BaAu2O2 (I41/amd) was studied in r2SCAN shifted to the HSE06 gap + spin-orbit coupling, where its refractive index at 589 nm (across c) equals 2.67 and its refractive index at 589 nm (along c) equals 2.64. RbLa2Br6 (C2/m) was studied in r2SCAN+rVV10 shifted to the HSE06 gap, where its refractive index at 589 nm (at 7° from b) equals 1.91, its refractive index at 589 nm (nearly perpendicular to the ab plane) equals 1.97 and its refractive index at 589 nm (at 7° from a) equals 2.06. Li6BiSb (R-3m, #166) was studied in r2SCAN shifted to the HSE06 gap, where its refractive index at 589 nm (across c) equals 3.75 and its refractive index at 589 nm (along c) equals 3.72. Within r2SCAN+U shifted to the HSE06 gap, KNaVO3 (C2/c, #15) is found to have a refractive index at 589 nm (along a) of 1.74, a refractive index at 589 nm (perpendicular to the ab plane) of 1.87 and a refractive index at 589 nm (along b) of 1.92. LiHgI3 (Cmc2_1, #36) was studied in r2SCAN shifted to the HSE06 gap + spin-orbit coupling, where its refractive index at 589 nm (along a) equals 2.34, its refractive index at 589 nm (along b) equals 2.34 and its refractive index at 589 nm (along c) equals 2.55. Tl2ScF5 (C2/c, #15) was studied in r2SCAN shifted to the HSE06 gap, where its refractive index at 589 nm (nearly perpendicular to the ab plane) equals 1.78, its refractive index at 589 nm (at 6° from a) equals 1.80 and its refractive index at 589 nm (along b) equals 1.83. Na3NpF7 (Cm) was studied in r2SCAN shifted to the HSE06 gap, where its refractive index at 589 nm (at 20° from a) equals 1.42, its refractive index at 589 nm (at 56° from c) equals 1.43 and its refractive index at 589 nm (along b) equals 1.44. Within r2SCAN+rVV10 shifted to the HSE06 gap, LaMnInSe3 (Pnma) is found to have a refractive index at 589 nm (along a) of 3.47, a refractive index at 589 nm (along b) of 3.46 and a refractive index at 589 nm (along c) of 3.72. Within r2SCAN shifted to the HSE06 gap, Rb4Pb9 (P21/m) is found to have a refractive index at 589 nm (at 28° from c) of 3.88, a refractive index at 589 nm (along b) of 4.49 and a refractive index at 589 nm (at 15° from a) of 4.50. CeThS4 (P4/mmm, #123) was studied in r2SCAN shifted to the HSE06 gap, where its refractive index at 589 nm (across c) equals 4.24 and its refractive index at 589 nm (along c) equals 4.28. SrTiSi2O7 (C2, #5) was studied in r2SCAN shifted to the HSE06 gap, where its refractive index at 589 nm (nearly perpendicular to the ab plane) equals 1.87, its refractive index at 589 nm (along b) equals 1.88 and its refractive index at 589 nm (at 3° from a) equals 1.91. C6H16N2O6P2Pb (C2/c, #15) was studied in r2SCAN+rVV10 shifted to the HSE06 gap, where its refractive index at 589 nm (perpendicular to the ab plane) equals 1.70, its refractive index at 589 nm (along b) equals 1.73 and its refractive index at 589 nm (along a) equals 1.74. Within r2SCAN shifted to the HSE06 gap, AgAl2O2(PO4) (C2/c) is found to have a refractive index at 589 nm (at 5° from a) of 1.66, a refractive index at 589 nm (along b) of 1.67 and a refractive index at 589 nm (nearly perpendicular to the ab plane) of 1.69. C14H9ClF2O2S (P-1, #2) was studied in r2SCAN+rVV10 shifted to the HSE06 gap, where its refractive index at 589 nm (nearly perpendicular to the bc plane) equals 1.61, its refractive index at 589 nm (at 34° from c) equals 1.87 and its refractive index at 589 nm (at 26° from b) equals 1.92. Sr2Y2Cu2O7 (Ima2, #46) was studied in r2SCAN shifted to the HSE06 gap, where its refractive index at 589 nm (along a) equals 1.96, its refractive index at 589 nm (along b) equals 2.36 and its refractive index at 589 nm (along c) equals 2.35. SrGe2VO7 (C2, #5) was studied in r2SCAN+U shifted to the HSE06 gap, where its refractive index at 589 nm (along b) equals 1.93, its refractive index at 589 nm (at 44° from c) equals 1.94 and its refractive index at 589 nm (at 36° from a) equals 2.06.